Calculated properties

Calculations on bis(ethylcyclopentadienyl)ruthenium adsorbed on a full inhibitor layer of (dimethylamino)trimethylsilane (bound by SiMe3(NMe2) → SiC3H9* + C2H6N*; 0.8 per nm²) on clean a-HfO2 surface (in-plane cell area 1.19 nm², pressure of the gas 10 Pa) with transition-state theory on optB88-vdW//r²SCAN+rVV10 (remark: not checked against measurements; one patch of a glass that a learned potential made; with estimated vibrations) yield a log10 of the equilibrium fractional coverage of the molecular (non-dissociated) precursor state at 250 °C, ignoring its reactions of -2.7.